Computed values

r2SCAN gives pseudocubic Si3P4 (P-43m) a mean on site force constant (Si) of 228 N/m and a mean on site force constant (P) of 188 N/m.